Simulation summary

SrMg4Ge3 in P4/mmm, #123, point defect V_Ge^0 (8-fold site), periodic cell with 32 atoms | OFR2 | density of electronic states g(E) within roughly 0.4 eV on either side of the Fermi level: 0.247 states/eV per atom
HfTaPt2Si2 in Pmn21, #31 | vdW-DF3-opt1 | density of electronic states g(E) within roughly 0.4 eV on either side of the Fermi level: 0.454 states/eV per atom | enthalpy of mixing ΔH_mix from the Pnma end members HfPtSi and TaPtSi: 5.932 meV/atom
MgLa2Ni3Sb4 in P-4m2, #115 | r2SCAN | density of electronic states g(E) within roughly 0.4 eV on either side of the Fermi level: 0.353 states/eV per atom
Sc6Ru3Ir2 in Immm, #71 | HSE06 | density of electronic states g(E) within roughly 0.4 eV on either side of the Fermi level: 0.432 states/eV per atom | enthalpy of mixing ΔH_mix from the Immm end members Sc6Ir5 and Sc6Ru5: 6.041 meV/atom
In3BiTe4 in I4/mmm, #139, point defect V_In^0 (site 2 of 2), periodic cell with 32 atoms | SG4 | density of electronic states g(E) within roughly 0.4 eV on either side of the Fermi level: 0.427 states/eV per atom
Ge3C2 in I-4m2, #119 | LDA | density of electronic states g(E) within roughly 0.4 eV on either side of the Fermi level: 0.097 states/eV per atom
Mg2Ag5Cu in Pbam, #55, point defect Au_Mg, 1 of 8 replaced | HSEsol | density of electronic states g(E) within roughly 0.4 eV on either side of the Fermi level: 0.230 states/eV per atom
La2Co2Si in R-3m, neutral La interstitial, 35-atom cell | TM | density of electronic states g(E) within roughly 0.4 eV on either side of the Fermi level: 1.042 states/eV per atom